Ag2 Ge1 Li2 [R$\bar{3}$m] / r2SCAN / formation energy -0.21 eV per atom
Cu2CdGeTe3Se [Cm] / r2SCAN / formation energy -0.27 eV per atom
Gd2 Hf1 N3 [P$\bar{3}$m1] / r2SCAN / formation energy -1.85 eV per atom
Sr8Hf8O23(CO) [Pm], no spin / r2SCAN / formation energy -3.42 eV per atom
Y2PS [I41/amd], no spin / r2SCAN+rVV10 / formation energy -2.17 eV per atom
Cr1 S23 Sc24 Se24 [P1] / r2SCAN / formation energy -1.66 eV per atom
Cs16SrHg7I8Br24 [Cm] / HSEsol / formation energy -1.42 eV per atom
Bi2TiO5 [Cmc21] / HSE06 / formation energy -1.92 eV per atom
Be7 Cd24 Li1 Se32 [P$\bar{4}$3m] / r2SCAN+rVV10 / formation energy -0.74 eV per atom
Cd1 Hg1 Mg2 S4 [I$\bar{4}$2m] / r2SCAN+rVV10 / formation energy -1.07 eV per atom
ScMo [Pm-3m] / r2SCAN+rVV10 / formation energy 0.44 eV per atom
Al2 O7 Rb2 Sb2 [P$\bar{3}$m1] / r2SCAN+rVV10 / formation energy -2.37 eV per atom
O49 W18 [P2/m] / r2SCAN+U / formation energy -2.17 eV per atom [experimental value: formation enthalpy = -13800 kJ/mol (monoclinic)]
Ca7 Cu16 S16 Sn1 [P$\bar{3}$m1] / r2SCANh / formation energy -1.05 eV per atom
Cs2HgGeTe4 [I-42m] / r2SCAN+rVV10 / formation energy -0.66 eV per atom
Sb4 Sc8 Se3 [C2/m] / r2SCAN / formation energy -1.24 eV per atom
Ga4 S4 Sn1 [Pa$\bar{3}$] / r2SCAN / formation energy -0.69 eV per atom
Ca2Ga3Ge [P3m1] / r2SCAN+rVV10 / formation energy -0.60 eV per atom
Cd2 I3 Te1 [P2$_{1}$/c] / r2SCAN+D4 / formation energy -0.60 eV per atom
Mg16ZrTi7O32 [C2] / r2SCANh / formation energy -3.19 eV per atom
Sc5Ge2Te2 [Cmce] / r2SCAN+rVV10 / formation energy -1.12 eV per atom
CaY2S4 [Pnma] / r2SCAN / formation energy -2.42 eV per atom
Ba1 O3 Zn2 [Cmc2$_{1}$] / r2SCAN / formation energy -2.02 eV per atom
Li1 Mg3 O5 V1 [Cm] / r2SCAN+U / formation energy -2.81 eV per atom
O6 Pb3 Ti1 [Cmc2$_{1}$] / r2SCAN+rVV10 / formation energy -1.76 eV per atom
Ga2 Se2 Te1 [I4$_{1}$md] / HSE06+D3 / formation energy -0.59 eV per atom
Hf1 O3 Sr1 [R$\bar{3}$] / HSE06 / formation energy -3.39 eV per atom [experimental value: Hf1 O3 Sr1 (monoclinic): formation enthalpy = -1783.6 kJ/mol (298 K)]
Ag1 Gd1 Se2 [R$\bar{3}$m] / r2SCAN / formation energy -1.37 eV per atom
Cu2 Rh1 Ti1 [P4mm] / r2SCAN+rVV10 / formation energy -0.31 eV per atom
Ca8 Fe8 La8 O48 Sb1 Sn7 [P1] / r2SCAN+U / formation energy -2.67 eV per atom
Ga1 Ge3 La1 Rh6 [P$\bar{6}$m2] / r2SCAN / formation energy -0.76 eV per atom
fcc Pd, no spin / r2SCAN+rVV10 / formation energy 0.01 eV per atom